- NiMn6Cl14 (space group P-3, No. 147): r2SCAN+U+rVV10 formation energy -1.5 eV/atom
- Mn3Rh4As (space group R-3m, No. 166): r2SCAN+rVV10 formation energy -0.5 eV/atom
- Na7Pd3Pb5 (space group P31m, No. 157): r2SCAN formation energy -0.2 eV/atom
- Cs3IO(IO3)2 (space group P1): r2SCAN+rVV10 formation energy -1.1 eV/atom
- Rb2As3 (space group Fmmm, No. 69): r2SCAN formation energy -0.5 eV/atom
- Ti2GeO6 (space group C2, No. 5): HSE06 formation energy -2.6 eV/atom
- KTlLaNbO5 (space group P4/nmm, No. 129): r2SCAN formation energy -2.7 eV/atom
- ScNbO4 (space group C2/m): r2SCAN formation energy -3.2 eV/atom
- SbAs7 (space group R3m, No. 160): r2SCAN+rVV10 formation energy 0.0 eV/atom
- Sr4Lu6O13 (space group P21/m, No. 11): r2SCANh formation energy -3.5 eV/atom
- CrTiV2O6 (space group R3, No. 146): r2SCAN+rVV10 formation energy -2.8 eV/atom
- CaTl2P2 (space group P63/mmc): r2SCAN formation energy -0.5 eV/atom